Calculated properties

Task: estimate the PBEsol result for Au2 Co1 Sn1 [Fm3̄m, #225] (remark: not the ground state).
Answer: Fermi velocity averaged over the Fermi surface 2.672 10⁵ m/s, electron spin polarization in an energy window around EF -62.28 %, highest spin magnetic moment among all atomic sites 1.461 Bohr magnetons and relative energy E_rel (reference: P4/mmm structure) 27.75 meV atom⁻¹